Calculated properties

Ca7SBr12 (R-3, no. 148) / r2SCAN+rVV10 / volume per atom: 32 Å³/atom
C7H5LaO7S (P-1, no. 2) / r2SCAN+rVV10 / compression modulus: 43 GPa
HfPd9Zn2 (P4/mmm) / DFT-r2SCAN / Zn quadrupolar coupling magnitude: 0.587 MHz / highest nuclear quadrupole resonance frequency of zinc: 0.176 MHz
Sc6NS2 (P21/c, no. 14) / DFT-r2SCAN / S quadrupolar coupling magnitude: 2.82 MHz / highest nuclear quadrupole resonance frequency of sulfur: 1.49 MHz
U2LiRbSe4 (Cmcm, no. 63) / r2SCAN+rVV10 / magnetic moment: 0.8 μB per atom
MnRu3Ga2 (Cmmm) / DFT-r2SCAN / formation enthalpy: -0.3 eV per atom
NbTi4Hf (P21/m, no. 11) / DFT-r2SCAN / mean Bader effective charge Q_B of Hf: -0.37 e / mean Bader effective charge Q_B of Ti: 0.33 e / mean Bader effective charge Q_B of Nb: -0.95 e
ZnCu2PtSc4 (R-3m, no. 166) / DFT-r2SCAN / electronic density of states N(E_F) with SO coupling: 0.52 per eV per atom / E_coh (SOC): 4.40 eV per atom
delta-ZnAu2C4N4 / DFT-r2SCAN / N 2p orbital occupancy per atom: 3.8 / centroid of the occupied N 2p PDOS (E_VBM = 0): -3.94 eV
OsLiKBr6 (P-31c, no. 163) / r2SCAN+rVV10 / volume per atom: 30 Å³/atom
CaCoF6 (R-3) / r2SCAN+U shifted to the HSE06 gap / E_onset (direct absorption, α = 1/μm): 3.86 eV / computed absorption onset relative to the band gap: 0.17 eV / E_onset (direct absorption, α = 10/μm): 4.76 eV / α at 589 nm (direct transitions only): 0.00 per μm / maximum theoretical PV efficiency for a 0.5-micrometer-thick absorber (direct absorption only): 0.1 %
Sr2MgH6 (P-3m1) / DFT-r2SCAN / m_h (∥ ab): 2.2 m0 / hole effective mass along [001]: 0.33 m0